DFT results

rhombohedral InAl3N4 (R3m, #160), Cd_Al (site 1 of 3), 1 in 12 by DFT-LDA (remark: doubtful: the moment doesn't fit the electron count, so bands are partly filled on this k-mesh) → net spin moment of the cell 0.614 μB, largest spin moment on one atom 0.116 μB
HfV2O7 (Pa-3), As substituting for O (next to 2 V), 1 in 28 by DFT (PBEsol) → net spin moment of the cell 1 μB, largest spin moment on one atom 0.362 μB
CuFeCl3Br (P1), neutral Br vacancy, 24-atom cell by DFT (PBEsol) (remark: doubtful) → net spin moment of the cell 0.111 μB, largest spin moment on one atom 3.516 μB
NbGaF6 (R-3), Zr substituting for Nb, 1 in 4 by r2SCAN meta-GGA (remark: doubtful) → net spin moment of the cell 1 μB
hexagonal Y3CuGeSe7 (P6_3, #173), Mn_Cu, 1 in 4 by r2SCAN meta-GGA (remark: doubtful: the moment doesn't fit the electron count, so bands are partly filled on this k-mesh) → net spin moment of the cell 4.5 μB, largest spin moment on one atom 4.322 μB
β-gallium sesquiselenide, Cu_Ga (site 2 of 2), 1 in 12 by r2SCAN meta-GGA (remark: doubtful) → net spin moment of the cell 0.110 μB, largest spin moment on one atom 0.112 μB
cubic perovskite cesium cadmium trichloride, Va_Cs[0], 35-atom cell by r2SCAN+rVV10 (remark: doubtful) → net spin moment of the cell 0.327 μB, largest spin moment on one atom 0.014 μB
hexagonal LiSrP (P-6m2, #187), Lu_Sr, 1 in 8 by r2SCAN meta-GGA → net spin moment of the cell 0.999 μB, largest spin moment on one atom 0.067 μB
trigonal Ba2H3I (P-3m1, #164), Va_I[0], 24-atom cell by TASK → net spin moment of the cell 1 μB, largest spin moment on one atom 0.009 μB
Gd2S3 (Pnma), As substituting for S (site 3 of 3), 1 in 24 by DFT (PBEsol) → net spin moment of the cell 113 μB, largest spin moment on one atom 6.977 μB
monoclinic Cd5Zn5S8Se2 (Cm, #8), Va_Zn[0] (site 5 of 5), 40-atom cell by r2SCAN+rVV10 (remark: doubtful: the moment doesn't fit the electron count, so bands are partly filled on this k-mesh) → net spin moment of the cell 1.166 μB, largest spin moment on one atom 0.234 μB
monoclinic VB2F8 (C2/m, #12), Cu_i[0], 33-atom cell by r2SCAN+rVV10 → net spin moment of the cell 10 μB, largest spin moment on one atom 2.623 μB
rhombohedral HfV2MoO6 (R3, #146), Ti_V (site 1 of 2), 1 in 8 by DFT (PBEsol) → net spin moment of the cell 6.999 μB, largest spin moment on one atom 1.751 μB
MgCoF5 (C2/c), neutral Mg vacancy, 28-atom cell by r2SCAN+rVV10 (remark: not the ground state) → net spin moment of the cell 16 μB, largest spin moment on one atom 3.343 μB
tetragonal Co4NiSi10 (I4/mmm, #139), Mn_Co (site 1 of 2), 12.5% Mn by DFT (PBEsol) (remark: doubtful) → net spin moment of the cell 0.627 μB, largest spin moment on one atom 0.494 μB
tetragonal Cs2CaI4 (I4/mmm, #139), Se_I (2-fold site), 1 in 20 by optB88-vdW → net spin moment of the cell 1 μB, largest spin moment on one atom 0.889 μB